triclinic MgCdSn2P2As2 (P1), +3% uniaxial strain along [100] by r²SCAN => minimum optical phonon frequency ω_min at the Γ point (imaginary modes negative) 62.02 1/cm
Fr4CuBr3 (Cmmm) by PET-MAD-S 1.6 (machine-learned potential) => minimum optical phonon frequency ω_min at the Γ point (imaginary modes negative) 16.93 1/cm